Simulation summary

Hf2TiNbO8 (Cm)
functional: DFT (PBEsol)
avg. 1NN shell distance (Nb site): 1.822 angstrom

ZrNb2IrSi4 (Pm, No. 6)
functional: DFT (PBEsol)
avg. 1NN shell distance (Nb site): 2.879 angstrom

Nb2As3 (C2/m)
functional: DFT (PBEsol)
avg. 1NN shell distance (Nb site): 2.822 angstrom

HfNb (C2/m, No. 12)
functional: DFT (PBEsol)
avg. 1NN shell distance (Nb site): 3.005 angstrom

HfNb3O8 (Cm, No. 8)
functional: DFT (PBEsol)
avg. 1NN shell distance (Nb site): 2.036 angstrom